Calculated properties

Ta4RuRh3Ga2Al2 (Imm2) was studied in r²SCAN, where its formation energy equals -0.56 eV per atom. Within r²SCAN, a (010) slab of CdSnAsSb (Cc) (4.5 Å thick film) is found to have an electron affinity of 4.18 eV. Within r²SCAN, Al substituting for Zn (4-fold site) in Ba2Zn3In2 (C2/m) (1 in 12) is found to have a density of states within about 0.4 eV of the Fermi level of 0.656 states/eV per atom. Within LDA, a (11-20) slab of UPt (R-3m) (7.1 Å thick film) is found to have a density of states within about 0.2 eV of the Fermi level of 2.603 states/eV per atom, a spin polarisation near the Fermi level of 27.67 % and a largest spin moment on one atom of 1.530 μB. Within PET-OMAD-S (machine-learned potential), the neutral P self-interstitial (P(i)) in Y2Pd6P3 (P31m) (vs. pure elements, 33 atoms/cell) is found to have a formation energy of -0.52 eV. Within optB86b-vdW, Ga substituting for Al (GaAl) (site 6 of 7) in Ti4ZnAl11 (P4mm) (x_Ga = 9.09%) is found to have a density of states within about 0.4 eV of the Fermi level of 0.362 states/eV per atom. A neutral missing Ga atom (VGa) in YRuGa (P-6m2) (36-atom simulation cell) was studied in r²SCAN, where its density of states within about 0.4 eV of the Fermi level equals 0.582 states/eV per atom. Within sX-LDA, Bi2Sb2STe5 (P2/m) is found to have a calculated smallest direct gap of 0.285 eV. The (100) surface of BaPdInSn2 (I4mm) (9.7 Å film) was studied in HISS, where its work function equals 3.64 eV. Within LDA, Cs2SrSn2S4 (C2/m) is found to have a volume of 29.4 Å³ per atom. Within GGA-PBEsol, Mg2Ga (P31c) is found to have a density of states within about 0.4 eV of the Fermi level of 0.342 states/eV per atom. Within LDA, Y5Ni2Sn (Fmmm) is found to have a density of states within about 0.4 eV of the Fermi level of 1.090 states/eV per atom. Pb substituting for Mo in MoRu2Ni2 (I4mm) (1 in 5) was studied in BLYP (remark: doubtful: it includes the strain energy of another functional's geometry), where its substitution energy equals 2.34 eV. HfTiIr2Ni4Ge4 (I4mm) was studied in BLYP (remark: doubtful: it includes the strain energy of another functional's geometry), where its formation energy equals -0.22 eV per atom. The (100) surface of MgAgCu2 (I4/mmm) (7.7 Å film) was studied in r²SCAN, where its calculated band gap equals 0.00 eV. SrCo2GeN (Cmcm) was studied in PET-OMat-S (machine-learned potential), where its formation energy equals -0.45 eV per atom.